Calculated properties

Q: What does HSE06 on r2SCAN geometries give for P on Ga's site at the As core of the 30° Shockley partial in GaAs (F-43m) (Burgers vector 1/6⟨112⟩, line along ⟨110⟩, glide plane (111), core structure: glide set, with its core atoms paired along the line, one defect per 16.0 Å of line) (remark: the same calculation in r2SCAN missed its lab check in Si)?
A: The binding energy to the dislocation (positive if they attract, Fermi level 0.12 eV above the valence band) is 0.11 eV and the binding energy to the dislocation (positive if they attract, Fermi level 0.93 eV above the valence band) is 1.21 eV.